A-La2O3, niobium-for-lanthanum substitution
functional: r²SCAN with HSE06 band edges
remark: such peaks were too low in GaN
free-to-bound emission peak (radiative hole capture, initial q = +1): 2.63 eV

α-quartz SiO2, fluorine interstitial
functional: r²SCAN with HSE06 band edges
remark: a lower state may be missing; such peaks were too low in GaN
luminescence band maximum for radiative capture of an electron by the defect with charge 0: 4.64 eV